Computed values

At the HSE06 level, Ge on N's site in wurtzite GaN (P63mc) (charge +2, spin 3/2, about C3v symmetry, nucleus: Ga with 3 N at 1.90 Å and 1 Ge at 2.39 Å, 2.39 Å from the atom with the most spin, mean of 3 alike) (remark: the isotropic part lacks core polarization) shows a smallest-magnitude principal value of the ⁶⁹Ga hyperfine tensor of 8.89 MHz, a ⁶⁹Ga principal hyperfine coupling constant (second largest in magnitude) of -44.3 MHz and a ⁶⁹Ga principal hyperfine coupling constant (largest in magnitude) of -44.4 MHz.
According to HSE06, the vacancy-W pair (VZn–WIn) in GaInO4Zn (P2/m) (Ga and Zn ordered in rows, charge +2, spin 1/2, on the In site with 6 O at a mean 2.19 Å, about C1 symmetry, nucleus: Ga with 4 O at 1.85 to 1.88 Å, 2.54 Å from the atom with the most spin) (remark: not fully relaxed; the isotropic part lacks core polarization) has a smallest-magnitude principal value of the ⁶⁹Ga hyperfine tensor of -47.7 MHz, a ⁶⁹Ga principal hyperfine coupling constant (second largest in magnitude) of -49.2 MHz and a ⁶⁹Ga principal hyperfine coupling constant (largest in magnitude) of -50.7 MHz.
At the HSE06 level, the vacancy-vacancy pair (VP–VGa) in zinc-blende GaP (charge -1, spin 1/2, about Cs symmetry, nucleus: Ga with 3 P at 2.31 to 2.32 Å, 4.21 Å from the atom with the most spin) (remark: this charge is never the stable one; the isotropic part lacks core polarization) shows a smallest-magnitude principal value of the ⁶⁹Ga hyperfine tensor of 31.9 MHz, a ⁶⁹Ga principal hyperfine coupling constant (second largest in magnitude) of 32.6 MHz and a ⁶⁹Ga principal hyperfine coupling constant (largest in magnitude) of 109 MHz.
According to HSE06, a native O interstitial (O_i) in beta-Ga2O3 (charge -1, spin 1/2, about Ci symmetry, nucleus: Ga with 4 O at 1.81 to 1.86 Å, 6.06 Å from the atom with the most spin, mean of 2 alike) (remark: this charge is never the stable one; the isotropic part lacks core polarization) has a smallest-magnitude principal value of the ⁶⁹Ga hyperfine tensor of 3.89 MHz, a ⁶⁹Ga principal hyperfine coupling constant (second largest in magnitude) of 4.01 MHz and a ⁶⁹Ga principal hyperfine coupling constant (largest in magnitude) of 5.54 MHz.